First-principles data

D024 TiPt$_{3}$, (0001)-plane biaxial strain: -1%; r2SCAN-L (remark: doubtful: the average over energy may be far from the value at the Fermi level itself, and can even change the other way); average DOS within approximately ±0.4 eV of the Fermi level 0.558 states/eV per atom
GaAl6N4As3 [R3m]; r2SCAN; average DOS within approximately ±0.4 eV of the Fermi level 0.105 states/eV per atom
Zr$_{4}$FeGa [P4/mcc, #124]; r2SCAN; average DOS within approximately ±0.4 eV of the Fermi level 1.125 states/eV per atom
Mo$_{5}$CrN$_{6}$ [C2/m, #12]; r2SCAN+rVV10; average DOS within approximately ±0.4 eV of the Fermi level 0.487 states/eV per atom; near-E$_{F}$ spin polarization 6.73 %; max. atomic spin moment m$_{s}$ 2.532 μB